| compound | symmetry | theory | attenuation length at a wavelength of 30.4 nm from time-dependent DFT [nm] | attenuation length at a wavelength of 58.4 nm from time-dependent DFT [nm] | 30.4 nm reflectivity calculated with time-dependent DFT [%] | 58.4 nm reflectivity calculated with time-dependent DFT [%] | α⁻¹(30.4 nm)/α⁻¹(58.4 nm) |
|---|---|---|---|---|---|---|---|
| Mg2NCl (magnesium nitride chloride) | R-3m | DFT (LDA) | 83.9 | 20.5 | 0.23 | 5.8 | 4.1 |